Calculated properties

At the r2SCAN+rVV10 level, a C dopant on a N site (C<sub>N</sub>) (5-fold site) in orthorhombic Ca<sub>3</sub>MnN<sub>3</sub> in Cmcm, no. 63 (1 in 12) shows a net spin magnetization integrated over the cell of 1 μ_B and a maximum site-projected spin moment of 1.656 μ_B.
At the DFT-r2SCAN level, a Ga dopant on an Au site (Ga<sub>Au</sub>) in tetragonal CrPt<sub>6</sub>Au in P4/mmm, no. 123 (1 in 4) (remark: doubtful) shows a net spin magnetization integrated over the cell of 10.83 μ_B.
At the TASK level, Ir substituting for Se (site 2 of 2) in β-SeO2 in Pmc21 (1 in 8) shows a net spin magnetization integrated over the cell of 0.999 μ_B and a maximum site-projected spin moment of 0.524 μ_B.
According to PBEsol+U, Fe substituting for Mg in karrooite (MgTi2O5) in Cmcm (1 in 6) has a net spin magnetization integrated over the cell of 4 μ_B and a maximum site-projected spin moment of 3.697 μ_B.
According to DFT-PBEsol, a W dopant on a vanadium site (W<sub>V</sub>) in tetragonal scheelite BiVO<sub>4</sub> (1 in 4) has a net spin magnetization integrated over the cell of 0.919 μ_B and a maximum site-projected spin moment of 0.221 μ_B.
According to r2SCAN+D3(BJ), a neutral missing Ba atom (v<sub>Ba</sub>) (site 2 of 3) in trigonal Ba<sub>3</sub>MgTaNbO<sub>9</sub> in P3m1, no. 156 (30-atom cell) (remark: doubtful: the cell isn't fully relaxed) has a net spin magnetization integrated over the cell of 2 μ_B and a maximum site-projected spin moment of 0.357 μ_B.
At the EV93 level, a neutral missing Gd atom (v<sub>Gd</sub>) (site 3 of 4) in rhombohedral Ba<sub>3</sub>Gd<sub>4</sub>O<sub>9</sub> in R3, no. 146 (32-atom cell) shows a net spin magnetization integrated over the cell of 46 μ_B and a maximum site-projected spin moment of 6.751 μ_B.
At the vdW-DF-cx level, a neutral F vacancy in LiCaGaF6 in P312 (27-atom cell) shows a net spin magnetization integrated over the cell of 1 μ_B and a maximum site-projected spin moment of 0.497 μ_B.
At the WC level, Ga substituting for Si in TiSiO4 in F-43m (1 in 4) shows a net spin magnetization integrated over the cell of 0.921 μ_B and a maximum site-projected spin moment of 0.046 μ_B.
At the DFT-r2SCAN level, an Y dopant on a Mo site (Y<sub>Mo</sub>) (site 2 of 2) in beta′-MoO<sub>3</sub> (1 in 8) (remark: doubtful) shows a net spin magnetization integrated over the cell of 3 μ_B.
At the DFT (LDA) level, a N dopant on an O site (N<sub>O</sub>) in matlockite-type YOCl (1 in 8) shows a net spin magnetization integrated over the cell of 1 μ_B and a maximum site-projected spin moment of 0.711 μ_B.
At the DFT-r2SCAN level, a Rh dopant on a Ta site (Rh<sub>Ta</sub>) (site 1 of 2) in triclinic BiTaO<sub>4</sub> in P-1, no. 2 (1 in 4) shows a net spin magnetization integrated over the cell of 1.999 μ_B and a maximum site-projected spin moment of 0.927 μ_B.
At the PBEsol+D3(BJ) level, an As dopant on a Sn site (As<sub>Sn</sub>) (2-fold site) in orthorhombic CaSn<sub>2</sub>O<sub>4</sub> in Imma, no. 74 (25% As) shows a net spin magnetization integrated over the cell of 1 μ_B and a maximum site-projected spin moment of 0.345 μ_B.
According to DFT-PBEsol, a neutral K interstitial (K<sub>i</sub>) in triclinic KTiPSe<sub>5</sub> in P-1, no. 2 (32-atom cell) (remark: doubtful: two programs disagree under PBEsol) has a net spin magnetization integrated over the cell of 1 μ_B and a maximum site-projected spin moment of 0.229 μ_B.
According to r2SCAN+D3(BJ)-ATM, a neutral missing La atom (v<sub>La</sub>) (site 2 of 2) in orthorhombic La<sub>3</sub>ScO<sub>6</sub> in Amm2, no. 38 (30-atom cell) (remark: doubtful) has a net spin magnetization integrated over the cell of 3 μ_B.
According to DFT-PBEsol, a neutral Cu interstitial in MnSb4Se7 in C2/m (36-atom cell) (remark: not the ground state; doubtful: the moment doesn't fit the electron count, so bands are partly filled on this k-mesh) has a net spin magnetization integrated over the cell of 14.75 μ_B and a maximum site-projected spin moment of 4.219 μ_B.
According to r2SCAN+rVV10, an As dopant on a S site (As<sub>S</sub>) (next to 1 Hf) in orthorhombic Ba<sub>2</sub>HfOS<sub>3</sub> in Immm, no. 71 (1 in 15) has a net spin magnetization integrated over the cell of 1 μ_B and a maximum site-projected spin moment of 0.514 μ_B.
At the DFT (LDA) level, a Fe dopant on a Mo site (Fe<sub>Mo</sub>) in C40 MoSi<sub>2</sub> (1 in 9) shows a net spin magnetization integrated over the cell of 1.938 μ_B and a maximum site-projected spin moment of 1.427 μ_B.
At the DFT-r2SCAN level, a neutral missing Ga atom (v<sub>Ga</sub>) in triclinic GaPOS<sub>3</sub> in P1, no. 1 (36-atom cell) shows a net spin magnetization integrated over the cell of 1 μ_B and a maximum site-projected spin moment of 0.325 μ_B.
At the rMGGAC level, Pb substituting for Al in AlB4N5 in I-4 (1 in 4) shows a net spin magnetization integrated over the cell of 1.002 μ_B and a maximum site-projected spin moment of 0.210 μ_B.
At the r2SCAN+rVV10 level, a P dopant on a Se site (P<sub>Se</sub>) (site 4 of 4) in 4M-YSeF (1 in 16) shows a net spin magnetization integrated over the cell of 1 μ_B and a maximum site-projected spin moment of 0.560 μ_B.
At the r2SCAN+rVV10 level, a neutral missing O atom (v<sub>O</sub>) (4-fold site) in rhombohedral BaMnS<sub>2</sub>O<sub>8</sub> in R-3, no. 148 (36-atom cell) shows a net spin magnetization integrated over the cell of 15 μ_B and a maximum site-projected spin moment of 4.458 μ_B.
According to DFT-r2SCAN, a Zn dopant on a vanadium site (Zn<sub>V</sub>) in scheelite-type ScVO<sub>4</sub> in I4<sub>1</sub>/a, no. 88 (1 in 4) has a net spin magnetization integrated over the cell of 3 μ_B and a maximum site-projected spin moment of 0.721 μ_B.
According to DFT-PBEsol, a neutral Ta-on-Co antisite defect (Ta<sub>Co</sub>) in a sheet of PdCo<sub>2</sub>Ta<sub>4</sub>Se<sub>12</sub> (38-atom cell) (remark: doubtful: the moment doesn't fit the electron count, so bands are partly filled on this k-mesh) has a net spin magnetization integrated over the cell of 0.667 μ_B and a maximum site-projected spin moment of 0.152 μ_B.